{"compound": "Si(110):H, one H on each top Si atom, after substituting Br for 9.6 H per nm²", "system": "1.25 nm² cell", "method": "r2SCAN+rVV10", "remark": "a rebuilt layer, which a real surface needn't reach", "number of broken back bonds in the cell": 3}
{"compound": "rearranged form of bare monoclinic HfO2(001), after replacing 8.5 O per nm² by S", "system": "1.05 nm² cell", "method": "r2SCAN+rVV10", "remark": "a rebuilt layer, which a real surface needn't reach", "number of broken back bonds in the cell": 1}
{"compound": "β-Si3N4(0001) terminated by 6.0 NH2 and 6.0 NH per nm², after substitution of 0.7 NH2 per nm² by F", "system": "1.50 nm² cell", "method": "r2SCAN+rVV10", "number of broken back bonds in the cell": 0.0}
{"compound": "HF/a-InGaZnO4 (coverage 12.0 nm⁻², clean starting surface)", "system": "1.16 nm² cell", "method": "r2SCAN+rVV10", "remark": "a rebuilt layer, which a real surface needn't reach; one patch of a glass that a learned potential made", "number of broken back bonds in the cell": 11}
{"compound": "H adsorbed on clean Cu(100), coverage 15.8 nm⁻²", "system": "1.01 nm² cell", "method": "r2SCAN+rVV10", "remark": "a rebuilt layer, which a real surface needn't reach", "number of broken back bonds in the cell": 8}
{"compound": "Cl adsorbed on clean Al(111), coverage 14.5 nm⁻²", "system": "0.83 nm² cell", "method": "r2SCAN+rVV10", "remark": "a rebuilt layer, which a real surface needn't reach", "number of broken back bonds in the cell": 25}